First-principles data

crystal; symmetry; theory; cell volume per atom [Å³/atom]
Cu8Al2Si; C2/m, #12; DFT (r2SCAN); 12.0
CoPt6In; P4/mmm; DFT (r2SCAN); 15.4
Pd3Zn; Pmmn, #59; DFT (r2SCAN); 14.6
Sc2RuPt; Fm-3m; DFT (r2SCAN); 16.8